First-principles data

RhSi in Pnma, dissolved Al, rich limits set by the pure elements or spontaneous vacancies, ignoring other compounds; RPBE on r2SCAN geometries (remark: the same calculation in r2SCAN missed its lab check); equilibrium activation energy Q for diffusion via Si vacancies in the Rh-rich limit, measured from its lowest-energy site 2.00 eV; activation energy for Si-vacancy-mediated diffusion at equilibrium under Si-rich conditions, referenced to the most stable site 3.70 eV
orthorhombic titanium monosilicide in Pnma, dissolved In, Δμ_i ≤ 0 and vacancy E_f ≥ 0 as the only bounds on the rich limits, no limits from other compounds; r2SCAN (remark: this method missed its lab check); equilibrium activation energy Q for diffusion via Si vacancies in the Ti-rich limit, measured from its lowest-energy site 4.27 eV; activation energy for Si-vacancy-mediated diffusion at equilibrium under Si-rich conditions, referenced to the most stable site 5.88 eV
cubic nickel disilicide in Fm-3m, dissolved Sb, Δμ_i ≤ 0 and vacancy E_f ≥ 0 as the only bounds on the rich limits, no limits from other compounds; optB86b-vdW on r2SCAN geometries (remark: the same calculation in r2SCAN missed its lab check; this route is in doubt); equilibrium activation energy Q for diffusion via Si vacancies in the Ni-rich limit, measured from its lowest-energy site 0.73 eV; activation energy for Si-vacancy-mediated diffusion at equilibrium under Si-rich conditions, referenced to the most stable site 1.22 eV
NbSi2 in P6222, dissolved Ir, rich limits set by the pure elements or spontaneous vacancies, ignoring other compounds; PBEsol on r2SCAN geometries (remark: the same calculation in r2SCAN missed its lab check); equilibrium activation energy Q for diffusion via Si vacancies in the Nb-rich limit, measured from its lowest-energy site 2.22 eV; activation energy for Si-vacancy-mediated diffusion at equilibrium under Si-rich conditions, referenced to the most stable site 5.53 eV